Calculations on Sc₃ZnAl₃Ge₂ (space group P-62m) with v2-sregTM yield an electronic DOS in a window of about ±0.2 eV centered on the Fermi energy of 0.491 states/eV per atom. With r2SCAN, we obtain for a (1 0 1) slab of EuFe₂P₂ (space group I4/mmm) (10.6 Å film) an E_vac − EF of 4.53 eV. Calculations on the (10-10) surface of La2Cu3Si (space group P63/mmc) (9.5 Å film) with r²SCAN+rVV10 yield an E_vac − EF of 2.52 eV. With r²SCAN+rVV10, we obtain for the (10-10) surface of V2Fe3Si (space group P63/mmc) (4.0 Å film) (remark: doubtful) a theoretical band gap Eg of 0.00 eV.